crystal; space group; theory; E_form [eV atom⁻¹]
orthorhombic BaCaSi4; C222_1, orthorhombic; PET-OMAD-S (machine-learned potential); -0.39
trigonal PbSSeTa; P31m, trigonal; DFT-LDA; -0.87